r²SCAN+U predicts that Ni₁₅Ti₄O₂₄ [P3̄m1] has a net magnetization of 0.43 T.

r²SCAN+rVV10 gives CsPb2HgBr8 [P-1] a net magnetization of 0.003 T and a spin polarization P at the Fermi energy of 1 %.

r²SCAN+U gives Ba₆Co₇F₂₆ [Cm] a net magnetization of 0.063 T.

r²SCAN+U gives NiFe3Sn2(PO4)6 [R3] a net magnetization of 0.053 T.

r2SCAN predicts that CaMnIrSi2 [I-4m2] has a net magnetization of 0.38 T and a spin polarization P at the Fermi energy of 7 %.

r²SCAN+U gives V4OF11 [P1] a net magnetization of 0.41 T.

r²SCAN+rVV10 predicts that RbCeP₂S₆ [P2₁/c] has a net magnetization of 0.047 T.

r2SCAN predicts that Ni9IrGa2 [P4/mmm] has a net magnetization of 0.44 T and a spin polarization P at the Fermi energy of -55 %.

r²SCAN+U gives FeSb₃(PO₄)₆ [R3] a net magnetization of 0.13 T.

r²SCAN+rVV10 gives Ba2TeBr2F [Ibam] a net magnetization of 0.006 T and a spin polarization P at the Fermi energy of -52 %.

Experiment gives CoPd3 (phase not stated) a saturation moment per atom of 0.84 μB. r2SCAN predicts that CoPd₃ [Pmm2] has a net magnetization of 0.62 T and a spin polarization P at the Fermi energy of -73 %.

r²SCAN+rVV10 gives 1T-vanadium(IV) sulfide a net magnetization of 0.22 T and a spin polarization P at the Fermi energy of 63 %.

r²SCAN+U gives ZnFeVO₄ [C2/m] a net magnetization of 0.47 T.

r2SCAN gives PuTiF7 [P21] a net magnetization of 0.43 T.

r²SCAN+U gives Y2FeCrO6 [P21/c] a net magnetization of 0.21 T.

r2SCAN predicts that YHf₂Ni₉ [R3̄m] has a net magnetization of 0.047 T and a spin polarization P at the Fermi energy of -48 %.

r2SCAN gives LaNi4Cu [Cmmm] a net magnetization of 0.084 T and a spin polarization P at the Fermi energy of -30 %.

r2SCAN gives V5Fe4Ru [P4/mmm] a net magnetization of 0.26 T and a spin polarization P at the Fermi energy of 5 %.

Experiment gives Sc2FeRh5B2 (P4/mbm) a saturation moment per atom of 0.33 μB (ordered Ti3Co5B2 type, maximum measured value). r2SCAN predicts that Sc2FeRh5B2 [P4/mbm] has a net magnetization of 0.42 T and a spin polarization P at the Fermi energy of 8 %.

r2SCAN predicts that Ca₃Mg [P6₃/mmc] has a net magnetization of 0.016 T and a spin polarization P at the Fermi energy of 13 %.

r2SCAN gives VFe₃Co [P2₁/m] a net magnetization of 1.58 T and a spin polarization P at the Fermi energy of -3 %.

r2SCAN predicts that Y₆NiS₄ [Cmcm] has a net magnetization of 0.026 T and a spin polarization P at the Fermi energy of 3 %.

r2SCAN gives V₅Ru₆Zn [Immm] a net magnetization of 0.15 T and a spin polarization P at the Fermi energy of 63 %.

r2SCAN gives HfNb₂Co₉ [R3̄m] a net magnetization of 1.04 T and a spin polarization P at the Fermi energy of -41 %.